According to r2SCAN+rVV10, a short-circuited metal-insulator-metal stack (metal: Pt(111), insulator: wurtzite Al0.67Sc0.33N(0001)) (8 cation planes thick, ordered alloy with zigzag chains of the rarer cation, fcc Pt strained to fit the film, abrupt single-domain model, with 2/3 N added for each outermost cation at its top interface, polarized toward the top interface, planes counted from the interface that the polarization points away from) (remark: not checked against measurements) has a layer-resolved density of states at EF for cation layer 1 of 0.022 per eV per cation, a layer-resolved density of states at EF for cation layer 2 of 0.0030 per eV per cation, a layer-resolved density of states at EF for cation layer 3 of 0.00035 per eV per cation, a layer-resolved density of states at EF for cation layer 4 of 7e-05 per eV per cation, a layer-resolved density of states at EF for cation layer 5 of 4.3e-05 per eV per cation and a layer-resolved density of states at EF for cation layer 6 of 0.00025 per eV per cation. At the transition-state theory on rev-vdW-DF2//r2SCAN+rVV10 level, tricarbonyl(trimethylenemethane)ruthenium adsorbed on a full inhibitor layer of acetylacetone (enol) (bound by Hacac + NH2* → C5H7O2* + NH3; 3.4 per nm²), less one molecule per cell, on amorphous Si3N4 with 4.3 NH2 and 4.3 NH per 100 Å² of surface (1.16 nm² supercell, gas pressure 10 Pa) (remark: not checked against measurements; one patch of a glass that a learned potential made; the slab has a lower form; with estimated vibrations) shows a base-10 logarithm of the equilibrium fractional coverage of the intact adsorbate at 250 °C, without reactions of -8.9. According to HSE06, Na_i diffusion in zinc-blende GaP (path: the lowest for long-range travel, charge +1) (remark: not checked against measurements) has a migration energy ΔEm of 1.10 eV. At the CCSD(T)//ωB97X-D3(BJ) level, the I⁻ + MoI2⁺ ion-pair channel of gas-phase MoI3 under electron impact (remark: not checked against measurements) shows a 0 K thermochemical limit for the reaction of 7.68 eV. At the harmonic free energies on rev-vdW-DF2 level, an adsorbed layer of PF3 on Si-terminated Mo3Si(110) (A = 1.35 nm²) (remark: not checked against measurements; rough, and ignores reactions) shows a thermodynamic equilibrium coverage (T = 200 °C, p = 10 Pa PF3) of 2.2 per nm², a thermodynamic equilibrium coverage (T = 300 °C, p = 10 Pa PF3) of 0.0 per nm² and a thermodynamic equilibrium coverage (T = 400 °C, p = 10 Pa PF3) of 0.0 per nm². At the ωB97M(2) with measured sublimation enthalpies and rev-vdW-DF2's formation energy of the solid level, the reaction NbH3Cp2(g) + 4 SiH4(g) → NbSi2(s) + 2 cyclo[CH(SiH3)CHCHCHCH](g) + 13/2 H2(g) (remark: the same calculation in ωB97M-V missed its lab check) shows an enthalpy of reaction at 298 K of -0.84 eV. According to PBEsol on r2SCAN+rVV10 geometries, a (100) superlattice of rutile TiO2 and GeO2 (2 and 2 cation planes in turn, stress-free, space group Pmn21, the ideal rutile cell's axes) (remark: not checked against measurements) has a mean Z*aa(O) of -2.46 e, a mean oxygen dynamical effective charge along the b axis of -2.48 e and a mean O Born charge Z* parallel to the c axis of -3.03 e. At the binary-encounter-Bethe (BEB) theory on Hartree-Fock orbitals with an ωB97M-V threshold level, gaseous CF2Br (name: bromodifluoromethyl radical) (remark: not checked against measurements) shows an electron-impact ionisation rate coefficient for Maxwellian electrons at kT = 2 eV of 1.2e-16 m³/s, an electron-impact ionisation rate coefficient for Maxwellian electrons at kT = 3 eV of 1.1e-15 m³/s, an electron-impact ionisation rate coefficient for Maxwellian electrons at kT = 5 eV of 7.3e-15 m³/s and an electron-impact ionisation rate coefficient for Maxwellian electrons at kT = 10 eV of 4.1e-14 m³/s. According to RPBE-D3//r2SCAN+rVV10, AlCl3(ads) on freestanding ML-MoS2 (0.72 intact molecules per nm²) (remark: not checked against measurements; counts from the monomer, though the vapour can be largely dimers) has an E_ads (negative for stable adsorption) of -0.81 eV. According to r²SCAN, Ti-site Rh in rock-salt TiC (Fm-3m) (remark: not checked against measurements) has a defect relaxation volume of -0.5 Å^3, a strain derivative of the formation energy under tensile biaxial strain in the (001) plane of 14 meV/% and a formation energy change per unit tensile strain under [100] uniaxial stress of 5 meV/%. According to DD-PBE0 on HSE06 geometries, O-site C in ordered Hf0.5Zr0.5O2 (Pc) (polar orthorhombic phase, Hf and Zr in alternate (001) planes, charge +3, spin 1/2, on the O site with 2 Hf and 2 Zr at a mean 2.19 Å, about C1 symmetry, nucleus: Hf with 7 O at 2.04 to 2.27 Å, 4.8 Å from the atom with the most spin) has a local spin population from Voronoi analysis of 0.004 electrons. According to RPBE + transition-state theory with r2SCAN vibrations, an Al vacancy in AlCu (C2/m) (β = 125°) (remark: the same calculation in r2SCAN missed its lab check on diffusion in compounds; its lowest form is Cu vacancy plus Cu on Al's site; the path runs obliquely to this direction) has a log10 of the defect diffusion coefficient along the c axis in cm²/s at 300 °C of -10.0. According to ωB97M-V/C-PCM//B3LYP-D4 with no outer waters, the aqueous equilibrium [Ru(SO4)(H2O)5]⁺ + SO4²⁻ ⇌ [Ru(SO4)2(H2O)4]⁻ + H2O (ligand, in any protonation state: sulfate) (remark: the same calculation in ωB97M-V/SMD missed its lab check) has a decadic logarithm of the complexation constant at 25 °C of 23.1. According to B2GP-PLYP-D3(BJ)//ωB97X-D3(BJ), the gas-phase dissociative ionization e⁻ + SiMeI → SiI + CH3⁺ + 2 e⁻ (remark: not checked against measurements) has a 0 K thermochemical limit for the reaction of 12.71 eV. At the harmonic transition-state theory on RPBE//rev-vdW-DF2 level, SiH2N(CH3)2* → N(CH3)2* + SiH2* on Co/Si-terminated CoSi(100) (remark: further bonds break past the saddle) shows a decadic logarithm of the forward rate coefficient in s⁻¹ at 200 °C of 2.7, a decadic logarithm of the forward rate coefficient in s⁻¹ at 300 °C of 4.8, a decadic logarithm of the forward rate coefficient in s⁻¹ at 400 °C of 6.3 and a log10 kb (s⁻¹ per site, unit coverages) at 300 °C of 5.7. According to HSE06 on r2SCAN geometries, an O atom (bonded to 1 In and 3 Zn at 1.92 to 2.18 Å) in amorphous indium-zinc oxide (1:3 In:Zn) (defect-free, melt-quenched sample 1) (remark: such values missed their lab check; a learned potential made the glass) has a ¹⁷O QCC (C_Q) of 3.63 MHz. According to r2SCAN on r2SCAN+rVV10 geometries, an S atom (in C2H5S; bonded to C, and to 2 Hf of the surface) of reacted EtSH (split into C2H5S (on Hf) and H (on O)) on pristine monoclinic HfO2(001) (adsorption density 0.95 nm⁻²) (remark: the surface is metastable, as it has a lower form; other products may be lower) has a S Bader charge (ground state) of -0.65 e, a Bader charge on core-ionised S, counting the hole's positive charge of -0.39 e and an adsorbate's uptake of Bader electrons in response to core ionisation (overstates the charge transfer) of 0.33. At the HISS + transition-state theory with a kT/h prefactor level, an O vacancy near the interface of SiO2 deposited on the polar faces of GaN (0.7 Å into the amorphous SiO2 from interface 1, the Ga face, (0001), of GaN against SiO2, total charge +2, reaction: H in the O vacancy + H on a nearby anion → the vacancy + H2) (remark: one path at one site in one model; the reactants have a lower arrangement; not checked against measurements) shows a decadic logarithm of the forward rate constant in 1/s, corrected for zero-point energy, at 125 °C of -7.8 and a decadic logarithm of the forward rate constant in 1/s, corrected for zero-point energy, at 400 °C of 0.9. According to HSE06 (relaxed in HSE06), an O vacancy in amorphous In-Ga oxide (In:Ga = 1:2) (180-atom sample no. 7, Fermi level at the conduction band minimum, against ½O2) (remark: a learned potential made the glass; not checked against measurements) has a formation energy at the most stable site in charge state +2 of 2.05 eV and a formation energy at the most stable site in charge state 0 of 2.39 eV. According to RPBE on rescaled rev-vdW-DF2 geometries, Ta_Ni in NiAl(110) (Al/Ni-terminated, site depth 0.2 Å) (remark: the same calculation in rev-vdW-DF2 missed its lab check on pure metals) has a formation energy of substitutional Ta on the Ni site, referenced to solid Ta and ferromagnetic solid Ni of 1.99 eV and an E_seg (vs. equivalent site 4.2 Å deep, negative when this site is preferred) of -0.46 eV. According to r²SCAN, an O atom (bonded to 3 Ga; 3.91 Å from the defect) at an O vacancy (charge 0; the missing O was bonded to 3 Ga; nearest metals Ga at 1.3 Å, Ga at 1.7 Å, Ga at 2.4 Å, Ga at 3.3 Å and Ga at 3.7 Å) in Ga2O3 with an amorphous structure (remark: such values missed their lab check; a learned potential made the glass) has a ¹⁷O QCC (C_Q) of 7.14 MHz and an EFG asymmetry parameter η of 0.17. According to r2SCAN+rVV10, a C atom (in C2H6Si; bonded to 3 H and Si; one of 2 alike) of the adsorbed product of the step O-SiMe2(NMe2)* + H → O-SiMe2* + HNMe2 (earlier: SiMe2(NMe2)2 binds at O-H and loses NMe2 as HNMe2) on OH-terminated α-cristobalite SiO2(101) bearing 4.9 single Si–OH groups per square nanometer (adsorption density 0.61 nm⁻²) (remark: the product may have lower forms) has a C–H bond length of 1.09 Å, a C–Si bond length of 1.85 Å and a z − z(top heavy atom of the adsorbate-free surface) of 2.5 Å. According to PBE0-D3(BJ)//ωB97X-D3(BJ), the gas-phase reaction e + C2HCl3 → CCl2CH + Cl⁺ + 2e (parent molecule: trichloroethylene) has a 0 K thermochemical limit for the reaction of 17.01 eV. At the rev-vdW-DF2 level, an ordered monolayer of the thiol C8H18S (R-SH → RS* + H*, R = octyl, H* on a surface anion) on clean TiO2 anatase (101) (2-molecule cell, 5.17 molecules/nm²) (remark: protons moved, so the layer isn't quite the equation's product) shows a number of gauche torsions along the tails, Ng of 0 per cell, an average number of bonds to the surface of 1 per molecule and a mean S_ads–Ti_surf bond length of 2.60 Å.